Formula & Symmetry & System & Method & Remark & E_seg at the site nearest the fault plane, negative for binding [eV] \\
\hline
C (carbon) & Fd3̄m & Te substituting for C at an intrinsic stacking fault (ISF) on (111), net charge 0 e & PBEsol on rescaled r2SCAN geometries (VASP) & not checked against measurements; a lower structure may be missing & -1.001 \\